Computed values

* SiH₂ on O-precovered Ru(0001) (quarter monolayer, hcp hollows, 2×2 periodicity), molecular adsorption, coverage 0.99 nm⁻²: r²SCAN+rVV10 (remark: a bond of the surface opens) shortest adsorbate–surface Si–Ru distance 2.40 Å, shortest adsorbate–surface H–Ru distance 1.71 Å, shortest adsorbate–surface Si–O distance 1.63 Å, largest-magnitude change in Si-H bond length on adsorption (signed) 0.226 Å